At the DFT (PBEsol) level, cobalt (No. 225) (in tension along [100], other stresses relaxed) shows a dilatation at 1% applied strain in tension of 0.3 %, a dilatation at 2.5% applied strain in tension of 0.8 %, a dilatation at 5% applied strain in tension of 1.6 %, a dilatation at 7.5% applied strain in tension of 2.6 %, a dilatation at 10% applied strain in tension of 3.7 % and a dilatation at 12.5% applied strain in tension of 5.0 %.
According to rev-vdW-DF2, a cluster of 2 W atoms on α-cristobalite SiO2(101) terminated by 2.4 OSi(CH3)3 and 2.4 OH groups per square nanometer (lowest form found, unreacted with the surface) (remark: the same calculation in r2SCAN+rVV10 missed its lab check; may include a change of the surface itself; an atom lies within the surface; rests on an intact structure that is metastable against reacting with the surface) has a cluster binding energy per atom vs. separated adatoms on the surface (positive = bound) of 2.75 eV, a detachment energy of one atom to an isolated adatom of 5.49 eV, a per-atom energy with the bulk metal as zero of 5.50 eV and an E_b = (E_slab + n E_atom − E_cluster/slab)/n of 3.23 eV.
According to r²SCAN+rVV10, the band of the rock of CH3 bonded to Mo and Si (mixed with the rock of CH3 bonded to Si; the higher in wavenumber of 2 such; one mode per cell) at the reacting site before the step F* + SiMe3* → SiMe3F (earlier: SiMe3F dissociates at its bond to F) on adsorbate-free Mo(110) (1.1 nm² cell) (remark: such values missed their lab check in r2SCAN+rVV10) has a harmonic wavenumber of 845 1/cm and a harmonic wavenumber after deuteration (H → D) of 684 1/cm.
At the r²SCAN+rVV10 level, the etch step (*Si)2(*SiI)SiI + NH3(g) → (*Si)2(*SiI)Si(NH2) + HI(g) (NH3 replacing I) on Si(100)-(2×1), with one I on each dimer atom (1.18 nm² cell) (remark: not checked against measurements; includes the strain of a crowded layer) shows a ΔE_ads prior to reaction (< 0 when bound) of -0.15 eV, an overall reaction energy (isolated reactants to isolated products) of 0.23 eV, a reaction energy before product desorption (relative to isolated reactants) of -0.05 eV and a desorption energy E_des of the volatile product of 0.28 eV.
According to r²SCAN on HSE06 geometries, hydrogen in an interstitial position complexed with a sulfur substitutional in carbon (No. 227) (charge 0, spin 1/2, about Cs symmetry, nucleus: C with 4 C at 1.52 to 1.60 Å, 2.77 Å from the atom with the most spin) has a N↑ − N↓ in the atom's Voronoi cell of 0.011 electrons.
According to HISS, Ga substituting for Si near the Si3N4/Al0.25Ga0.75N interfaces on both polar faces (5.6 Å into the amorphous Si3N4 from interface 1, the metal face, (0001), of Al0.25Ga0.75N against Si3N4, at a site bonded to 4 N) (remark: one site in one model; the same calculation in HSE06 missed its lab check) has a thermodynamic charge-state transition energy (0/-1) from the valence band top of Al0.25Ga0.75N of 2.14 eV.
At the rev-vdW-DF2 level, CO/Si-terminated TaSi2(10-12) with an O precoverage of 5.9 nm⁻² (1.53 nm² cell) (remark: this method missed its lab check on clean surfaces; the surface itself rearranges) shows a binding energy to the surface (negative if bound) of -1.48 eV and a change in adsorption energy relative to the clean surface (positive = weaker binding) of -0.05 eV.
At the r²SCAN+rVV10 level, zb-AlN:Mg,Ge with Mg on 16.7% and Ge on 16.7% of cation sites (stress-free, one quasi-random Al32Mg8Ge8N48 cell) (remark: not checked against measurements) shows a lattice parameter a of 4.424 Å.
At the HSE06 ΔSCF on r²SCAN geometries level, a Zn atom (neighbours O at 1.95, 1.97, 2.01 and 2.03 Å; nearest metal Zn at 3.06 Å) in In-Zn-O in the amorphous phase (In:Zn at. ratio 1:2) (defect-free, quenched sample 6) (remark: not checked against measurements; a learned potential made the glass) shows a Zn 2p BE shift vs. mean Zn BE of the defect-free film of -0.01 eV.
According to ωB97M-V/SMD//B3LYP-D4, the third transition state in the aqueous cleavage of the Si-Si bond of SiF3-Si(OH)3 (a cluster model of silicon) by F⁻ (3 further explicit waters, etchant at 1 mol/L, associative path; at this point: Si-Si breaks) has a Si-Si WBO (bond to leaving group) of 0.18, an intrinsic atomic orbital partial charge on the central silicon atom of 1.97 e and an IAO-derived partial atomic charge on the Si being displaced of 0.93 e.
At the HSE06 on r²SCAN geometries level, an extra W atom in amorphous GeS2 (Fermi level at mid-gap) (remark: not checked against measurements; a learned potential made the glass; no lower charge was tried; the guest binds to a flaw of the glass in some cells) shows an energetically favored charge state of 0.00 e.
According to DFT (PBEsol), the band of the Ti-Cl stretch of Cl bonded to Ti (mixed with the Ti-Cl stretch of Cl bonded to Ga and Ti; Zn-O stretch of OH bonded to two Zn; the lower in wavenumber of 2 such; one mode per cell) at the reacting site after the step O-H* + TiCl4 → O-TiCl3* + HCl on OH-terminated amorphous InGaZnO4 (6.9 OH nm⁻²) (1.2 nm² cell) (remark: one small patch, and a learned potential made the glass; the product may have lower forms) has an avg. bond length (stretching bonds) of 2.298 Å.
At the hybrid DFT (HSE06) level, a Ge vacancy near the interface of pseudomorphic Si on Si0.75Ge0.25(001) (2.1 Å into the Si0.75Ge0.25 from interface 1, at a site bonded to 4 Si) (remark: one site in one model) shows a net spin magnetic moment in charge state +1 of 1 μ_B, a minimum Si–Si distance across the vacancy (q = +1) of 3.11 Å and a largest atomic Hirshfeld spin population, on Si, charge state +1 of 0.46 μ_B.
According to rev-vdW-DF2//r²SCAN+rVV10, the reaction In(CH3)3(g) → In(CH3)2* + CH3* (dissociative adsorption) at the two atoms of one dimer (bare As and bare As) on clean AlAs(001)-c(4×4)β surface (the dimer is the middle one of its block, 1.28 nm² cell) (remark: r2SCAN+rVV10 missed its lab check on barriers; other bonds change too; the saddle covers only part of the step) has an activation energy E_a measured from the adsorbed state of 0.93 eV and a ΔE_TS (vs. separated reactants) of 0.41 eV.
According to HISS, a missing germanium atom complexed with boron replacing germanium in zinc-blende SiGe (an ordered alloy, net spin 0 μB at charge -1 and 1 μB at charge -2, in a metastable form at charge -1) (remark: the same atoms are lower as another defect; the spin is unsure; the pair isn't bound at some charges; such values missed their lab check) has a vertical emission energy for recombination of a conduction band electron with the defect in charge state -1 of 0.35 eV, a vertical photoionization energy for electron emission from charge state -2 of 0.77 eV, a vertical transition energy for radiative hole capture, initial charge state -2 of 0.58 eV and a vertical excitation energy from the VBM to the defect level, initial charge state -1 of 1.00 eV.
At the r²SCAN+rVV10 level, a heterostructure of monolayer SnS2 on polar monolayer CuGaP2Se6 (√3×√3 on 1×1 cells, rotated by 30°, the polar layer strained to fit, the polar layer's dipole towards SnS2, which lies on its side with the Cu) (remark: not checked against measurements) shows a ΔE_v (SnS2 edge minus polar-layer edge) of -1.347 eV, a top of the SnS2 valence band referred to the vacuum level under the polar layer of -7.319 eV, a CBM offset ΔE_CBM of SnS2 referenced to the polar layer of -0.516 eV and a SnS2 CBM referenced to the vacuum level on the polar-layer side of -5.325 eV.